## TiZr2NbSi4 (Pmmm)
DFT-PBEsol results
N(E) within ~0.2 eV of EF: 0.501 states/eV per atom